Simulation summary

Within ωB97M-V/SMD//B3LYP-D4, transition state 1 of the Si(OH)$_2$F-OSiH$_3$ + OH⁻ reaction in water (Si–O scission, cluster model of SiO$_2$) (2 further explicit waters, etchant at 1 mol/L, associative path; at this point: Si-O forms) is found to have a Wiberg bond order between the central Si and the leaving O of 0.70, a charge of the central Si in Knizia's intrinsic atomic orbital scheme of 1.95 e, a q$_{IAO}$(leaving O) of -1.02 e and a bond order (Wiberg) of the nascent Si–O bond of 0.18.
the second transition state in the aqueous cleavage of the Si-O bond of SiF2-O in the ring SiF2O(SiH2O)2 (a cluster model of strained SiO2) by acid hydrolysis with H3O⁺ (3 further explicit waters, etchant at 1 mol/L, associative path; at this point: 2 H transfers) was studied in ωB97M-V/SMD//B3LYP-D4, where its Wiberg bond order between the central Si and the leaving O equals 0.42, its charge of the central Si in Knizia's intrinsic atomic orbital scheme equals 2.00 e and its q$_{IAO}$(leaving O) equals -0.85 e.
the second transition state in the aqueous cleavage of the Si-O bond of SiF3-OSi(OH)2F (a cluster model of SiO2) by water (helped by H3PO4) (3 further explicit waters, etchant at 1 mol/L, associative path; at this point: H transfer) was studied in ωB97M-V/SMD//B3LYP-D4, where its Wiberg bond order between the central Si and the leaving O equals 0.66, its charge of the central Si in Knizia's intrinsic atomic orbital scheme equals 2.03 e and its q$_{IAO}$(leaving O) equals -1.02 e.
Within ωB97M-V/SMD//B3LYP-D4, the first transition state in the aqueous cleavage of the Si-O bond of Si(OSiH3)F2-OSiH3 (a cluster model of SiO2) by HCl (3 further explicit waters, etchant at 1 mol/L, its parts already together, associative path; at this point: Si-O forms) is found to have a Wiberg bond order between the central Si and the leaving O of 0.72, a charge of the central Si in Knizia's intrinsic atomic orbital scheme of 2.01 e, a q$_{IAO}$(leaving O) of -1.01 e and a bond order (Wiberg) of the nascent Si–O bond of 0.21.
the first transition state in the aqueous cleavage of the Si-O bond of SiH2(OSiH3)-OSiH3 (a cluster model of hydrogen silsesquioxane) by water (helped by H3PO4) (3 further explicit waters, etchant at 1 mol/L, associative path; at this point: Si-O forms and 3 H transfers) was studied in ωB97M-V/SMD//B3LYP-D4, where its Wiberg bond order between the central Si and the leaving O equals 0.46, its charge of the central Si in Knizia's intrinsic atomic orbital scheme equals 1.33 e, its q$_{IAO}$(leaving O) equals -0.98 e and its bond order (Wiberg) of the nascent Si–O bond equals 0.50.
the first transition state in the aqueous cleavage of the Si-O bond of SiF3-OH by water (3 further explicit waters, in pure water, associative path; at this point: Si-O forms) was studied in ωB97M-V/SMD//B3LYP-D4, where its Wiberg bond order between the central Si and the leaving O equals 0.88, its charge of the central Si in Knizia's intrinsic atomic orbital scheme equals 2.11 e, its q$_{IAO}$(leaving O) equals -0.94 e and its bond order (Wiberg) of the nascent Si–O bond equals 0.06.
Within ωB97M-V/SMD//B3LYP-D4, TS2 (Si–O bond cleavage, SiO$_2$ model cluster Si(OH)$_2$F-OSi(OH)$_3$, aqueous H$_3$PO$_4$ + H$_3$O⁺ etchant) (3 further explicit waters, etchant at 1 mol/L, its parts already together, associative path; at this point: H transfer) is found to have a Wiberg bond order between the central Si and the leaving O of 0.38, a charge of the central Si in Knizia's intrinsic atomic orbital scheme of 1.94 e and a q$_{IAO}$(leaving O) of -0.91 e.
the third transition state in the aqueous cleavage of the Si-O bond of Si(OPO(OH)2)(OSiH3)2-OSiH3 (a cluster model of SiO2) by water (helped by H3PO4) (3 further explicit waters, etchant at 1 mol/L, associative path; at this point: Si-O breaks) was studied in ωB97M-V/SMD//B3LYP-D4, where its Wiberg bond order between the central Si and the leaving O equals 0.21, its charge of the central Si in Knizia's intrinsic atomic orbital scheme equals 1.90 e and its q$_{IAO}$(leaving O) equals -0.86 e.
the first transition state in the aqueous cleavage of the Si-O bond of Si(OH)F2-OSiH3 (a cluster model of SiO2) by water (helped by NH3) (3 further explicit waters, etchant at 1 mol/L, associative path; at this point: Si-O forms and H transfer) was studied in ωB97M-V/SMD//B3LYP-D4, where its Wiberg bond order between the central Si and the leaving O equals 0.72, its charge of the central Si in Knizia's intrinsic atomic orbital scheme equals 2.00 e, its q$_{IAO}$(leaving O) equals -1.02 e and its bond order (Wiberg) of the nascent Si–O bond equals 0.22.
the second intermediate in the aqueous cleavage of the Si-O bond of Si(OH)3-OTi(OH)3 (a cluster model of a silicate of Ti) by HF with H3O⁺ (3 further explicit waters, etchant at 1 mol/L, its parts already together, associative path; at this point: adduct) was studied in ωB97M-V/SMD//B3LYP-D4, where its Wiberg bond order between the central Si and the leaving O equals 0.69, its charge of the central Si in Knizia's intrinsic atomic orbital scheme equals 1.93 e, its q$_{IAO}$(leaving O) equals -0.85 e and its Wiberg bond order (WBO) of the new silicon–fluorine bond equals 0.51.
the fourth intermediate in the aqueous cleavage of the Si-O bond of SiF3-OSiH3 (a cluster model of SiO2) by HO2⁻ (keeping its O-O bond) (3 further explicit waters, etchant at 1 mol/L, associative path; at this point: adduct) was studied in ωB97M-V/SMD//B3LYP-D4, where its Wiberg bond order between the central Si and the leaving O equals 0.35, its charge of the central Si in Knizia's intrinsic atomic orbital scheme equals 1.93 e and its q$_{IAO}$(leaving O) equals -0.84 e.
Within ωB97M-V/SMD//B3LYP-D4, aqueous SiF3-OSi(OH)3 (before any attack on the bond shown by the dash) is found to have a Wiberg bond order between the central Si and the leaving O of 0.79, a charge of the central Si in Knizia's intrinsic atomic orbital scheme of 2.16 e, a q$_{IAO}$(leaving O) of -1.03 e, a HOMO level of -11.769 eV and an E$_{LUMO}$ (possibly a diffuse state) of 0.443 eV.
the first intermediate in the aqueous cleavage of the Si-O bond of Si-OH at a corner of the cage Si4O6, whose other corners bear H (a cluster model of SiO2) by H3PO4 (3 further explicit waters, etchant at 1 mol/L, associative path; at this point: adduct) was studied in ωB97M-V/SMD//B3LYP-D4, where its Wiberg bond order between the central Si and the leaving O equals 0.72, its charge of the central Si in Knizia's intrinsic atomic orbital scheme equals 1.87 e and its q$_{IAO}$(leaving O) equals -0.85 e.
Within ωB97M-V/SMD//B3LYP-D4, the second transition state in the aqueous cleavage of the Si-O bond of Si(OH)3-OSi(OH)3 (a cluster model of SiO2) by water (helped by NH3) (3 further explicit waters, etchant at 1 mol/L, associative path; at this point: Si-O breaks) is found to have a Wiberg bond order between the central Si and the leaving O of 0.22, a charge of the central Si in Knizia's intrinsic atomic orbital scheme of 1.90 e and a q$_{IAO}$(leaving O) of -1.06 e.
the third intermediate in the aqueous cleavage of the Si-O bond of SiF3-OSiH3 (a cluster model of SiO2) by acid hydrolysis with H3O⁺ (3 further explicit waters, etchant at 1 mol/L, associative path; at this point: adduct) was studied in ωB97M-V/SMD//B3LYP-D4, where its Wiberg bond order between the central Si and the leaving O equals 0.44, its charge of the central Si in Knizia's intrinsic atomic orbital scheme equals 2.04 e and its q$_{IAO}$(leaving O) equals -0.87 e.
the third intermediate in the aqueous cleavage of the Si-O bond of Si(OH)3-OGe(OH)3 (a cluster model of SiGe's oxide) by water (helped by H3PO4) (3 further explicit waters, etchant at 1 mol/L, associative path; at this point: adduct) was studied in ωB97M-V/SMD//B3LYP-D4, where its Wiberg bond order between the central Si and the leaving O equals 0.32, its charge of the central Si in Knizia's intrinsic atomic orbital scheme equals 1.89 e and its q$_{IAO}$(leaving O) equals -0.81 e.